Q: What does PBEsol on HSE06 geometries give for interstitial C in 4H-SiC (P6₃mc) (4H polytype, charge +1, spin 1/2, about C1 symmetry, nucleus: Si with 4 C at 1.83 to 1.88 Å, 2.58 Å from the atom with the most spin, mean of 2 alike) (remark: the isotropic part lacks core polarization)?
A: The ²⁹Si isotropic hyperfine coupling constant is -70.7 MHz and the anisotropic ²⁹Si hyperfine constant b (A∥ = a + 2b) is -7.00 MHz.

Q: What does LDA give for the polar Pca2₁ phase of ZrO₂ with 6.25 cat.% Lu and 6.25 cat.% Ta (stress-free, one Zr₂₈Lu₂Ta₂O₆₄ SQS, monodomain, 1 = long axis, 3 = polarization direction with fluorite as the nonpolar reference) (remark: not checked against measurements)?
A: The 33 component of the piezoelectric stress tensor e is -1.72 C/m2, the 31 component of the piezoelectric stress tensor e is -1.26 C/m2, the 32 component of the piezoelectric stress tensor e is -1.64 C/m2, the 15 component of the piezoelectric stress tensor e is -0.18 C/m2 and the 24 component of the piezoelectric stress tensor e is 0.79 C/m2.

Q: What does rev-vdW-DF2//r2SCAN+rVV10 give for the reaction PH3(g) → PH2* + H* (dissociative adsorption) at the two atoms of one dimer (bare Ge and bare Ge) on clean Ge(001)-(2×1) under −1.5% biaxial strain (A = 2.48 nm² per surface cell) (remark: r2SCAN+rVV10 missed its lab check on barriers)?
A: The activation energy from the adsorbed state is 0.92 eV, the ETS relative to separated reactants is 0.09 eV and the backward reaction barrier is 1.27 eV.

Task: estimate the r2SCAN result for the asymmetric 72° boundary between (13 9̄ 4̄ 1)- and (1̄2 5 7 9)-terminated grains of hcp Ru (remark: not checked against measurements).
Answer: excess energy of the grain boundary per unit area 2.11 J m-2

Task: estimate the r2SCAN+rVV10 result for orthorhombic Pca2_1 HfO₂ doped with Si on 3.12% of the cation sites, with uncompensated vacancies on 3.12% of the O sites (zero external stress, random alloy modelled by one Hf₃₁SiO₆₂ SQS) (remark: not checked against measurements).
Answer: tr(ε^S)/3 (static, relative) 21.5, mean electronic dielectric constant 5.06, static k value along the long a-axis at fixed strain 19.2, clamped static relative permittivity along b 23.3 and εcc(0) at fixed strain, c being the polar axis 21.9

Q: What does r2SCAN on r2SCAN+rVV10 geometries give for an O atom (bonded to C, and to Hf of the surface) of intact adsorbed HCOOH on amorphous HfO₂ bearing 6.7 OH groups per square nanometer (at a coverage of 0.84/nm²) (remark: one small patch, and a learned potential made the glass; at best metastable, as a reacted form is lower; less sure, as electrons probably drifted into a level that the hole pulls down)?
A: The Bader charge of O with the core hole (hole charge included) is -0.70 e and the extra electrons in the adsorbate's Bader volumes with the core hole relative to the ground state (overestimate of charge transfer) is 0.17.

Q: What does r2SCAN+rVV10 give for one V atom on a free-standing graphene monolayer with a divacancy and 4 substitutional N at its rim (as adsorbed, periodic sheet model with 70 atoms)?
A: The Φ (atom side) is 4.10 eV.

Q: What does RPBE//rev-vdW-DF2 give for the surface reaction Ta(CH₃)* + H* → Ta* + CH₄* on the Si-terminated TaSi₂(101̄2) surface (remark: this method puts whole depositions too far uphill)?
A: The ΔEr (each adsorbed species calculated separately) is 0.48 eV.

Q: What does PBE0-D3(BJ)//ωB97X-D3(BJ) give for the gas-phase dissociation Me2S2 → CH3SSCH2 + H (parent molecule: dimethyl disulfide) (remark: not checked against measurements)?
A: The dissociation energy at 0 K is 3.90 eV.

Task: estimate the r2SCAN+rVV10 on rev-vdW-DF2 geometries result for an ordered monolayer of the phosphonic acid C11H23O3P (R-PO(OH)2 → RPO3H* + ½ H2, R = undec-10-enyl) on pristine (110) facet of Mo (molecules packed at 4.77 per nm², 1 to a cell) (remark: this kind of calculation missed its lab check; such changes were mostly too negative).
Answer: ΔWF upon coating -2.43 eV

Q: What does ωB97M-V//ωB97X-D3(BJ) give for the gas-phase dissociative ionization e⁻ + Ga(NMe2) → Ga + NMe2⁺ + 2 e⁻ (remark: not checked against measurements; a ground state's spin is unsure; the ion is taken intact, though it has a lower isomer)?
A: The thermochemical onset at 0 K is 11.88 eV.

Q: What does r2SCAN give for a near-interface Si dangling bond backed by three N, Si₃N₄ on the polar faces of Al₀.₂₅Ga₀.₇₅N (5.1 Å into the amorphous Si3N4 from interface 2, the N face, (000-1), of Al0.25Ga0.75N against Si3N4, total charge +1, reaction: Si-H + H on an anion → bare Si + H2) (remark: one path at one site in one model; the H2 is bound to the site; the reactants have a lower arrangement; only H's modes are counted; not checked against measurements)?
A: The forward-barrier shift from zero-point motion with hydrogen is -0.152 eV, the ΔZPE of the forward barrier for D is -0.107 eV, the zero-point vibrational energy correction to the reverse activation barrier, ordinary hydrogen (¹H) is 0.019 eV, the ΔE_ZPE,rev (D) is 0.014 eV, the ZPE correction to the reaction energy (H) is -0.171 eV and the ZPE correction to the reaction energy (D) is -0.121 eV.

Task: estimate the rev-vdW-DF2 result for BHOCH(CH₂N(CH₃)₂)(CH₃) adsorbed at the (111) facet of Ni.
Answer: net Bader charge of the adsorbate 0.00 e, work function change upon adsorption at one adsorbate per 0.85 nm² -1.44 eV and highest-frequency harmonic mode of the adsorbate 3063 cm⁻¹

Task: estimate the optB88-vdW//rev-vdW-DF2 result for the reaction 3 Rh(acac)3(g) + 8 SiH2I2(g) → Rh3Si4(s) + 4 SiI4(g) + 9 CH3CCH(g) + 9 CH2CO(g) + 7/2 H2(g) + 9 H2O(g) (acac: acetylacetonate) (remark: this method missed its lab check, putting depositions too far uphill).
Answer: reaction energy (electronic) 23.50 eV, ΔrG at 200 °C, pi = 1 bar for every gas 3.82 eV, ΔrG at 300 °C, pi = 1 bar for every gas 0.07 eV and ΔrG at 400 °C, pi = 1 bar for every gas -3.65 eV

Task: estimate the HSE06 on r2SCAN geometries result for an O atom (bonded to 1 In and 3 Zn; 2.52 Å from the defect) at an O vacancy holding two H (charge 0; as two H on metals; the missing O was bonded to 2 In and 2 Zn; nearest metals Zn at 1.9 Å, In at 2.1 Å, In at 2.2 Å, Zn at 3.0 Å and Zn at 3.3 Å) in amorphous indium zinc oxide with an atomic In:Zn ratio of 1:2 (remark: such values missed their lab check; a learned potential made the glass).
Answer: NQCC C_Q for ¹⁷O -2.21 MHz

Task: estimate the PBE0-D3(BJ) result for gaseous CuCp(NMe3).
Answer: electric dipole moment 5.78 D, energy of the highest-lying occupied molecular orbital -4.98 eV, theoretical ΔE_HOMO-LUMO 4.53 eV, ZPE 539.9 kJ/mol, entropy at 298 K and standard pressure 455 J/(mol K) and calculated harmonic wavenumber of the strongest IR absorption band 2998 cm⁻¹

Q: What does transition-state theory on r2SCAN+rVV10 give for the reaction MoOCl4 → MoOCl3* + Cl* at a full inhibitor layer of bis(dimethylamino)dimethylsilane (bound by SiMe2(NMe2)2 → SiC4H12N* + C2H6N*; 1.3 per nm²) on clean (110) surface of tungsten (1.48 nm² supercell, gas pressure 10 Pa) (remark: not checked against measurements; from a constrained structure, not a true saddle; with estimated vibrations)?
A: The base-10 logarithm of the reactive sticking coefficient, 400 °C is 0.0.

Task: estimate the ωB97M-V//ωB97X-D3(BJ) result for the gas-phase ion-pair formation e⁻ + Cu(acac)(NH3) → Cu(NH3)⁺ + acac⁻ + e⁻ (acac: acetylacetonato) (remark: not checked against measurements).
Answer: thermochemical onset at 0 K 7.02 eV

Q: What does harmonic transition-state theory on RPBE//rev-vdW-DF2 give for the elementary step BBB* → B2* + B* at the Ni/Si-terminated (111) surface of NiSi (remark: the saddle has no imaginary mode on a rigid slab; the barrier may be too low, as DFT didn't follow the whole path)?
A: The base-10 logarithm of the per-site reverse rate constant in s⁻¹ at 300 °C and unit coverages is 2.7.

Task: estimate the rev-vdW-DF2 result for the reaction CH2CC(O)CCHCHC* → CHCC(O)CCHCHC* + H* on Ir(111).
Answer: TS C···H distance (bond cleavage) 1.40 Å, imaginary frequency of the transition state (magnitude, rigid slab) 565 cm⁻¹, net Bader charge of the adsorbate at the transition state -0.78 e and ZPE correction to Ea,fwd -0.11 eV

Q: What does B2GP-PLYP-D3(BJ)//ωB97X-D3(BJ) give for gaseous RhCp(CNMe) (name: (cyclopentadienyl)(methyl isocyanide)rhodium) (remark: not checked against measurements; a ground state's spin is unsure)?
A: The vertical ionization energy is 6.03 eV, the IE_ad is 5.73 eV and the VEA is 0.85 eV.

Q: What does r2SCAN + T-matrix and Boltzmann transport give for Cr on Ge's site in zinc-blende GeSi (F-43m) (ordered model, neutral, 2 unpaired electrons, 1e20 defects/cm³) (remark: this method missed its lab check; leaves out scattering by the defect's spin or reorientation; the real, disordered material conducts heat much less well)?
A: The defect contribution to the mean phonon scattering rate at 0.5 THz is 0.029 ns⁻¹, the defect contribution to the mean phonon scattering rate at 1 THz is 0.48 ns⁻¹, the defect contribution to the mean phonon scattering rate at 1.5 THz is 2.8 ns⁻¹, the defect contribution to the mean phonon scattering rate at 2 THz is 13 ns⁻¹, the defect contribution to the mean phonon scattering rate at 3 THz is 89 ns⁻¹ and the defect contribution to the mean phonon scattering rate at 4 THz is 55 ns⁻¹.

Task: estimate the r2SCAN+rVV10 result for polar orthorhombic (Pca21) Hf0.5Zr0.5O2 with Ga on 12.5% of the cation sites and compensating vacancies on 3.12% of the O sites (stress-free, one quasi-random Hf14Zr14Ga4O62 cell).
Answer: Q_Bader(Ga), mean 2.00 e, Q_Bader(Hf), mean 2.72 e, Q_Bader(Zr), mean 2.68 e and Q_Bader(O), mean -1.35 e

Task: estimate the ωB97X-D3(BJ) result for the reactant complex of the gas-phase reaction Si(CH3)3(N(CH3)2) + Si(OH)(OSiH3)3 → Si(CH3)3(OSi(OSiH3)3) + HN(CH3)2 (singlet; second reactant: a molecular model of a lone silanol; surface modeled: silica).
Answer: ΔS(298 K, 1 bar) relative to separated reactants -207.3 J/(mol K) and sum of Hirshfeld charges on the atoms of the first reactant 0.16 e

Task: estimate the r2SCAN result for an extra N atom in amorphous Ta2N (in one cell, at the most stable site, with nearby atoms Ta 2.10, Ta 2.11, Ta 2.15, Ta 2.17, Ta 2.20, Ta 2.22 Å away) (remark: a learned potential made the glass).
Answer: wavenumber of the lowest of three localised nitrogen modes in a rigid host 557 cm⁻¹, second-highest of the three vibrational frequencies of N in the frozen host 575 cm⁻¹ and ω_max of the three N vibrational modes in the frozen-host approximation 680 cm⁻¹

Task: estimate the r2SCAN+rVV10 result for a vacancy of W beside an adatom of H in free-standing monolayer 2H-WS2 (remark: such values missed their lab check).
Answer: transition level ε(-1/-2) measured from the VBM 2.17 eV, transition level ε(-1/-2) measured down from the CBM -0.20 eV and ε(-1/-2) − E_vac -3.78 eV

Q: What does transition-state theory on r2SCAN+rVV10 give for the reaction Be (adatom) + In (top layer) → Be (top layer) + In (adatom) (an adatom's exchange into the top layer) on clean (101̄0) surface of InN (A = 1.61 nm² per surface cell) (remark: not checked against measurements; a carrier lies partly on the slab's underside)?
A: The log10[k(400 °C)/s⁻¹] is 7.9, the log10[k(550 °C)/s⁻¹] is 8.8 and the log10[k(700 °C)/s⁻¹] is 9.5.

Task: estimate the rev-vdW-DF2 result for the reaction SiI3OH* → SiI2OH* + I* on Si-terminated hexagonal MoSi2(10-11).
Answer: TS Si···I distance (bond cleavage) 2.62 Å, imaginary frequency of the transition state (magnitude, rigid slab) 43 cm⁻¹, net Bader charge of the adsorbate at the transition state -0.20 e and ZPE correction to Ea,fwd -0.01 eV

Q: What does HSE06-D3(BJ)//r2SCAN+rVV10 give for the etch step SOCl2(g) → Cl (on 1 Ti) + SOCl (on 1 O and 1 Ti) (SOCl2 breaking its S-Cl bond) on clean (101) face of anatase-phase TiO₂ (simulation cell of 1.16 nm²) (remark: not checked against measurements)?
A: The adsorption energy E_ads before reaction (negative = exothermic) is -0.92 eV and the energy of the product state with respect to the non-interacting reactants is -1.44 eV.

Task: estimate the r2SCAN result for a Ga atom (bonded to 4 O; 3.08 Å from the defect) at interstitial H (charge -1; as H on metal; nearest metals Zn at 1.6 Å, In at 2.0 Å, Ga at 2.9 Å, Ga at 3.1 Å and In at 3.3 Å) in a-InGaZnO₄ (low density, 5.24 g/cc) (remark: not checked against measurements; a learned potential made the glass; usually not the lowest form at this charge; without the cell's charged background, about 0.2 eV higher per unit of positive charge; with the core hole its sign may differ).
Answer: initial-state Ga 1s binding energy relative to the average for gallium in the defect-free film -0.35 eV and initial-state ΔBE(Ga 1s) vs. the same atom without the defect -0.09 eV

Q: What does transition-state theory on r2SCAN+rVV10 give for the reaction GeH4(g) → GeH3* + H* (dissociative adsorption) at the two atoms of one dimer (bare Si and bare Si) on clean silicon (001) 2×1 surface with one phosphorus atom in the nearest like top-layer site not bonded to the site (A = 2.36 nm² per surface cell) (remark: this method missed its lab check on barriers)?
A: The log₁₀ of the first-order rate constant for reaction from the adsorbed state, in s⁻¹, at 800 °C is 10.7 and the log₁₀ of the first-order rate constant for reaction from the adsorbed state, in s⁻¹, at 1000 °C is 11.0.

Task: estimate the r2SCAN-D4/SMD//B3LYP-D4 result for HF₂⁻-induced rupture of the Ge–H bond of GeF₃-H in aqueous media (associative pathway, 3 additional explicit waters, etchant concentration 1 mol/L) (remark: this method missed its lab check; no saddle was found, so a constrained structure stands in for it; in ωB97M-V/SMD it lies below a neighboring minimum, so is no barrier from that side).
Answer: ΔG of TS1 for Ge-F bond formation at 25 °C with respect to the separate reactants 29.3 kJ/mol